First-principles data

PBEsol ΔSCF on r²SCAN+rVV10 geometries run on H-covered Si(100)-p(2×1) with all dimers doubly occupied (one H per dimer Si), Cl atom (in Cl3Ga; bonded to Ga; one of 2 alike) of reacted GaCl3 (inserted into a surface Si-Si bond), coverage = 0.85/nm2 (remark: its lab check passed, but had no case like this; other products may be lower) finished: Cl 2p3/2 core-level binding energy (CLBE, from the surface's pre-adsorption vacuum level, aligned to one measured peak) = 203.12 eV
r²SCAN+rVV10 run on Al_3 cluster on low-cristobalite SiO₂(101) with 4.9 single silanol groups per square nanometre, most stable configuration found, no reaction with the surface (remark: this method missed its lab check; rests on an intact structure that is metastable against reacting with the surface) finished: average adatom–adatom binding energy per atom of the cluster, isolated-adatom reference (positive = attractive) = 1.04 eV, energy to remove one atom from the cluster as an isolated adatom = 2.00 eV, per-atom energy with the bulk metal as zero = 1.98 eV, per-atom atomisation energy of the adsorbed cluster into gas-phase atoms, leaving the clean slab = 1.76 eV
PBEsol on r²SCAN geometries run on hafnium mononitride (space group Fm3̄m), glide on (111) with slip vector 1/2[11̄0] (remark: not checked against measurements) finished: unstable stacking fault energy γ_usf with relaxation only normal to the slip plane = 2224 mJ/m²
GGA-PBEsol run on W(110) with 25% of its top-layer atoms replaced by Zr (remark: the added element's arrangement is assumed) finished: workfunction = 4.5 eV
r²SCAN+rVV10 run on freestanding HfO₂ membrane with (100) faces and 6 cation layers, derived from the polar oIII polymorph (Pca2_1), polar c axis, 2 O adsorbed as peroxide per 25 Å² cell on each surface (remark: not checked against measurements; rough) finished: energy of an S = 1 state with respect to the S = 0 state = 3.4 eV
HSE06 + Boltzmann transport with a constant mean free path run on Pt₅HgP (space group P4/mmm), cell and coordinates from the r²SCAN meta-GGA (remark: the same calculation in r2SCAN missed its lab check) finished: single-band carrier concentration at 295 K from the absolute value of the mean R_H = 1.99 ×10²² cm⁻³, ratio of Hall mobility to mean free path (in nm) at 295 K = 1.88 cm2/V·s
ωB97M-V//ωB97X-D3(BJ) run on gaseous Ir(hfac)(CO)2, name: dicarbonyl(hexafluoroacetylacetonato)iridium finished: C 2p contribution to the orbital occupied by the extra electron at the optimized anion geometry = 60 %, O 2p contribution to the orbital occupied by the extra electron at the optimized anion geometry = 29 %, F 2p contribution to the orbital occupied by the extra electron at the optimized anion geometry = 4 %, r.m.s. radius of the attached electron's orbital in the geometry-optimised anion = 2.0 Å
a collision-limit estimate on r²SCAN-D4//PBE0-D3(BJ) run on gas-phase reaction Hf(allyl)(NMe2)3 → Hf(NMe2)3 + allyl (remark: not checked against measurements) finished: upper bound on log10(k∞/s⁻¹) at 200 °C = -9.4, upper bound on log10(k∞/s⁻¹) at 300 °C = -4.4, upper bound on log10(k∞/s⁻¹) at 400 °C = -0.9
rev-vdW-DF2//r²SCAN+rVV10 run on bare (110) face of molybdenum, reaction [C2H5S]* + Mo(CO)6 → [C2H5S]Mo(CO)5* + CO at a full inhibitor layer of ethanethiol (bound by EtSH → C2H5S* + ½ H2; 5.9 per nm²), 1.54 nm² periodic slab model (remark: not checked against measurements; from a constrained structure, not a true saddle) finished: TS energy relative to separated reactants = 3.92 eV, energy barrier with respect to the adsorbed state = 4.30 eV
HSE06 on r²SCAN geometries run on InGaZnO₄ in the amorphous state, O atom (bonded to 1 In, 1 Ga and 2 Zn; 3.28 Å from the defect) at an O vacancy (charge 0; the missing O was bonded to 2 Ga and 2 Zn; nearest metals Ga at 1.4 Å, Zn at 1.6 Å, Zn at 2.3 Å, Ga at 2.4 Å and Zn at 3.5 Å) (remark: such values missed their lab check; a learned potential made the glass) finished: C_Q(¹⁷O) = 2.48 MHz
DD-PBE0 run on O-site N dopant in amorphous InGaZnO (In/Ga/Zn = 1/1/2), first shell of the O site before the defect is introduced: Ga at 1.88 Å, Zn at 2.02, 2.07 and 2.08 Å (remark: a learned potential made the glass; not checked against measurements, and a related check on crystals missed; a single hole may be bound too weakly; one site in one model; may include the glass's own relaxation) finished: charge-state transition level (+/0) under the CBM = 2.00 eV, charge-state transition level (+/0) referenced to the VBM = 1.57 eV
rev-vdW-DF2 run on the reaction Al(acac)Cl2* → AlCl2* + acac* on Al/Co-terminated CoAl(110), acac: acetylacetonate finished: aluminum-oxygen distance in the activated complex (bond being broken) = 2.21 Å, magnitude of the TS imaginary frequency with the slab atoms held fixed = 88 cm^-1, net Bader charge of the adsorbate at the transition state = -1.51 e, zero-point vibrational energy correction to the forward reaction barrier = -0.04 eV
HSE06 on r²SCAN geometries run on non-crystalline In-Zn oxide of metal composition In:Zn = 1:3, Zn atom (bonded to 3 O; to 4 O without the defect; 2.33 Å from the defect) at an O vacancy holding one H (charge +1; as H on metal; the missing O was bonded to 1 In and 3 Zn; nearest metals Zn at 1.9 Å, In at 2.1 Å, Zn at 2.3 Å, Zn at 2.8 Å and Zn at 3.2 Å) (remark: such values missed their lab check; a learned potential made the glass) finished: zinc-67 quadrupolar coupling C_Q = 52.9 MHz
ωB97M-V//ωB97X-D3(BJ) run on reaction MgCl(NH₂)(g) → Mg(NH₂)(g) + Cl(g) (remark: not checked against measurements) finished: bond dissociation energy at 0 K = 4.94 eV
ωB97M-V//ωB97X-D3(BJ) run on gaseous Mo(CO)5(OH2)⁻, in loosely held pieces, anion of: aquapentacarbonylmolybdenum finished: ground-state multiplicity = 2
r²SCAN+rVV10 run on wurtzite Al0.67Sc0.33N with Y on 16.7% of the cation sites, (0001) film at -2% biaxial strain, one quasi-random Al24Sc16Y8N48 cell finished: mean Z* of Al normal to the c axis = 2.67 e, mean Z*_∥(Al), parallel to c = 2.69 e, mean Z* of Sc normal to the c axis = 3.04 e, mean Z*_∥(Sc), parallel to c = 3.26 e, mean Z* of Y normal to the c axis = 3.25 e, mean Z*_∥(Y), parallel to c = 3.36 e
ωB97M-V/SMD//B3LYP-D4 run on intermediate in the aqueous cleavage of the Si-Br bond of Si(SiH3)3-Br (a cluster model of silicon after a halogen's etch) by water (helped by F⁻), 3 further explicit waters, etchant at 1 mol/L, associative path; at this point: adduct finished: Wiberg bond order (WBO) of the silicon–bromine bond to the leaving group = 0.23, IAO-derived charge of the silicon center = 0.36 e, IAO charge q(Br) of the leaving atom = -0.70 e, new-bond Si–O Wiberg index = 0.51
RPBE on rescaled r²SCAN geometries run on copper dialuminide (space group I4/mcm), V_Cu–S complex, S adjacent to 5 Al and 1 Cu, one Al_Cu antisite formed by Al vacating its own site, E_f(vacancy) included, S source: H₂S (releasing H₂), reference state for removed Cu: pure element (remark: not checked against measurements) finished: E_sol (no ZPE) = 1.28 eV, dissolution energy with r2SCAN zero-point correction = 1.19 eV
HSE run on cubic diamond (carbon), substitutional Ru impurity, lowest-energy configuration for each charge state finished: (0/-1) charge transition level above the VBM at -1.5% hydrostatic volume change = 4.958 eV, (0/-1) charge transition level above the VBM at +1.5% hydrostatic volume change = 4.900 eV, charge transition level ε(0/-1) relative to the VBM at -2% biaxial strain in the (001) plane, most favorable defect orientation = 4.818 eV, charge transition level ε(0/-1) relative to the VBM at +2% biaxial strain in the (001) plane, most favorable defect orientation = 4.552 eV, (0/-1) charge transition level above the VBM at -1% strain under uniaxial stress along [110], most favorable defect orientation = 4.863 eV, (0/-1) charge transition level above the VBM at +1% strain under uniaxial stress along [110], most favorable defect orientation = 4.810 eV
rev-vdW-DF2 run on an antiparallel bilayer of PtSe2 on ZrS2 sliding from AbC AcB to AbC BaC stacking, sites lettered from the bottom, anions in capitals, strained to a common lattice (remark: not checked against measurements; sensitive to the choice of valence shells) finished: interlayer binding energy (in AbC AcB stacking) = 19.13 meV/Å², sliding barrier (out of AbC AcB stacking) = 23.16 meV per unit cell, sliding barrier per area (out of AbC AcB stacking) = 1.968 meV/Å², sliding barrier (out of AbC BaC stacking) = 6.53 meV per unit cell, peak interlayer shear stress (out of AbC AcB stacking) = 385 MPa
transition-state theory on HSE06-D3(BJ)//r²SCAN+rVV10 run on amorphous Al₂O₃ with 7.2 OH/nm², C6H6 adsorbed, 1.11 nm² periodic slab model (remark: not checked against measurements; includes a surface proton's move; one patch of a glass that a learned potential made; the slab has a lower form) finished: Arrhenius desorption activation energy of the intact molecule at 250 °C = 0.69 eV, 150 °C rate constant for desorption as the intact molecule, as log10(k/s⁻¹) = 7.0, 250 °C rate constant for desorption as the intact molecule, as log10(k/s⁻¹) = 8.5, 350 °C rate constant for desorption as the intact molecule, as log10(k/s⁻¹) = 9.6, 450 °C rate constant for desorption as the intact molecule, as log10(k/s⁻¹) = 10.3
PBEsol ΔSCF on HSE06 geometries run on a-Al₂O₃-coated a-SiO₂, O atom (bonded to 2 Al at 1.74 to 1.75 Å with an angle of 107°; 3.7 Å from the defect's centre; 5.4 Å into the amorphous Al2O3 from the interface) at interstitial H (charge -1; 5.4 Å into the amorphous Al2O3 from the interface) in a stack (remark: atoms' shifts narrowly missed their lab check; one small model of the interface; includes a wider rearrangement of the stack; atoms move off their sites) finished: O 1s binding energy shift relative to the average inside the defect-free amorphous Al₂O₃ = -1.24 eV, initial-state contribution to the O 1s core-level shift relative to the mean line position inside defect-free amorphous Al₂O₃ = -0.98 eV, final-state contribution to the O 1s core-level shift relative to the mean line inside defect-free amorphous Al₂O₃ = -0.26 eV
r²SCAN run on amorphous phase of In-Ga-Zn-O with 5:1:6 cation stoichiometry, In atom (with a share of the trapped electrons; neighbours O at 2.10, 2.10 and 2.13 Å; nearest metal In at 2.86 Å; 1.85 Å from the defect) at an O vacancy (charge 0; the missing O was bonded to 2 In and 2 Zn; nearest metals Zn at 1.7 Å, In at 1.8 Å, In at 2.0 Å, Zn at 2.4 Å and Zn at 3.1 Å) (remark: a learned potential made the glass) finished: n_s(defect) − n_s(no defect) within the same atom's sphere = 0.07
harmonic transition-state theory on optB88-vdW//rev-vdW-DF2 run on CCN* → CN* + C* on Rh(211) (remark: the same calculation in rev-vdW-DF2 missed its lab check on barriers) finished: 200 °C forward rate constant, log10(k/s⁻¹) = 3.9, 300 °C forward rate constant, log10(k/s⁻¹) = 5.5, 400 °C forward rate constant, log10(k/s⁻¹) = 6.5, log10 of the backward rate constant in site⁻¹ s⁻¹ at 300 °C and unit coverages = -3.0
CCSD(T)//ωB97X-D3(BJ) run on ionizing electron–ZrCl₂(OH)₂ collision in the gas phase that yields the ZrCl₂(OH) cation, a neutral OH fragment and 2 free electrons (remark: not checked against measurements) finished: thermochemical threshold at 0 K = 12.86 eV
RPBE ΔSCF on r²SCAN+rVV10 geometries run on adsorbate-free Ru (0001) facet, C atom (bonded to O and Ru, and to 3 Ru of the surface; one of 3 alike) of intact adsorbed tricarbonyl(1,3-cyclohexadiene)ruthenium, coverage = 0.99/nm2 (remark: its lab check passed, but had no case like this; at best metastable, as a reacted form is lower) finished: C 1s BE (vs. E_F, one-point calibration to experiment) = 285.38 eV
HSE06 ΔSCF on r²SCAN geometries run on HfZrO4 (space group Pc), Zn on Hf's site, polar orthorhombic phase, Hf and Zr in alternate (001) planes, charge -2, atom: Zr with 7 O at 1.98 to 2.27 Å, 3.5 Å from the defect (remark: such values missed their lab check, which had only other elements) finished: ΔE_B(Zr 3d) relative to the perfect crystal = -0.47 eV
ωB97M-V//ωB97X-D3(BJ) run on gas-phase dissociative ionization e⁻ + TeH(tBu) → Te(tBu) + H⁺ + 2 e⁻ (remark: not checked against measurements) finished: thermochemical threshold at 0 K = 16.16 eV
ωB97X-D3(BJ) run on reactant complex of the gas-phase reaction Ti(N(CH3)2)4 + C6H5OH → Ti(OC6H5)(N(CH3)2)3 + HN(CH3)2, singlet; second reactant: a molecular model of a phenolic hydroxyl; surface modeled: an oxidised carbon mask, or a resist finished: r_H–N (bond formed during the reaction) = 1.84 Å, bond order (Mayer) of the H–N bond formed on going from reactants to products = 0.09
optB88-vdW//rev-vdW-DF2 run on SiN(CH₃)₂* ⟶ N(CH₃)₂* + Si* at the Ni-terminated (100) facet of δ-phase Ni₂Si (lattice constants b < a < c) (remark: not checked against measurements; the surface itself rearranges) finished: reaction energy with each species adsorbed separately = 0.08 eV
RPBE ΔSCF on r²SCAN+rVV10 geometries run on adsorbate-free Al (111) facet, Mo atom (in Cl2MoO; bonded to O and 2 Cl, and to 3 Al of the surface) of the adsorbed product of the step MoO2Cl2 → MoOCl2* + O*, coverage = 0.91/nm2 (remark: not checked against measurements; the product may have lower forms; about the mean of a spin-split line; less sure for a transition metal in a compound) finished: Mo 3d5/2 XPS chemical shift vs. Mo bonded to 2 O and 2 Cl in MoO₂Cl₂ vapor with the adsorbate-free surface's work function added = -6.97 eV
rev-vdW-DF2 run on Pt2Si (space group I4/mmm), (213) surface, outer planes as cut: Si/Pt/Pt/Si at depths of 0.0/0.3/1.0/1.3 Å, axes: 4.0 × 4.0 × 6.0 Å (remark: not checked against measurements) finished: workfunction = 5.2 eV [observed: Pt2Si (I4/mmm): work function 5.6 eV]